Simulation summary

[DD-r²SCANH with spin-orbit coupling] cubic BAs (F-43m): excess of the least direct gap over the band gap by DD-r2SCANH = 2.00 eV
[DD-r²SCANH with spin-orbit coupling] GeMo2Si3N8 (P3m1): excess of the least direct gap over the band gap by DD-r2SCANH = 0.32 eV
[DD-r²SCANH with spin-orbit coupling] KCuThS3 (Cmcm): excess of the least direct gap over the band gap by DD-r2SCANH = 0.04 eV
[DD-r²SCANH with spin-orbit coupling] Li2OsF5 (I422): excess of the least direct gap over the band gap by DD-r2SCANH = 0.00 eV
[DD-r²SCANH with spin-orbit coupling] Te6ICl2 (Cm): excess of the least direct gap over the band gap by DD-r2SCANH = 0.15 eV
[DD-r²SCANH] NaLi4F5 (I4/mmm): excess of the least direct gap over the band gap by DD-r2SCANH = 0.00 eV
[DD-r²SCANH with spin-orbit coupling] MgZnSi2O6 (C2/c): excess of the least direct gap over the band gap by DD-r2SCANH = 0.22 eV
[DD-r²SCANH with spin-orbit coupling] Y2NbReN6 (P21): excess of the least direct gap over the band gap by DD-r2SCANH = 0.04 eV
[DD-r²SCANH with spin-orbit coupling] Cs2LiAuCl6 (C2/m): excess of the least direct gap over the band gap by DD-r2SCANH = 0.12 eV
[DD-r²SCANH with spin-orbit coupling] Pb3Bi2Si3O12 (P63/m): excess of the least direct gap over the band gap by DD-r2SCANH = 0.19 eV
[DD-r²SCANH with spin-orbit coupling] RuPSe (P21/c): excess of the least direct gap over the band gap by DD-r2SCANH = 0.15 eV
[DD-r²SCANH] K2NaAlP2 (Ibam): excess of the least direct gap over the band gap by DD-r2SCANH = 0.29 eV
[DD-r²SCANH with spin-orbit coupling] Ba2SbH (P4/nmm): excess of the least direct gap over the band gap by DD-r2SCANH = 0.00 eV
[DD-r²SCANH with spin-orbit coupling] CsCu3Se2 (R-3m): excess of the least direct gap over the band gap by DD-r2SCANH = 0.00 eV
[DD-r²SCANH] LiAlO2 (I-42d): excess of the least direct gap over the band gap by DD-r2SCANH = 0.18 eV
[DD-r²SCANH with spin-orbit coupling] BaBe(BF4)F3 (P21): excess of the least direct gap over the band gap by DD-r2SCANH = 0.12 eV
[DD-r²SCANH with spin-orbit coupling] Ba5Ta4O15 (P-3m1): excess of the least direct gap over the band gap by DD-r2SCANH = 0.01 eV
[DD-r²SCANH] Li2Cl3 (C2/m): excess of the least direct gap over the band gap by DD-r2SCANH = 0.19 eV
[DD-r²SCANH with spin-orbit coupling] Rb2TlAlF6 (F-43m): excess of the least direct gap over the band gap by DD-r2SCANH = 0.00 eV
[DD-r²SCANH with spin-orbit coupling] K3Ta3O6(BO3)2 (P-62m): excess of the least direct gap over the band gap by DD-r2SCANH = 0.18 eV
[DD-r²SCANH with spin-orbit coupling] LiScHfO4 (I-4m2): excess of the least direct gap over the band gap by DD-r2SCANH = 0.56 eV
[DD-r²SCANH with spin-orbit coupling] TlCu3S2 (P-3m1): excess of the least direct gap over the band gap by DD-r2SCANH = 0.04 eV
[DD-r²SCANH] LiBO2 (Aem2): excess of the least direct gap over the band gap by DD-r2SCANH = 0.00 eV
[DD-r²SCANH with spin-orbit coupling] Na3BiMg2O6 (C2/m): excess of the least direct gap over the band gap by DD-r2SCANH = 0.18 eV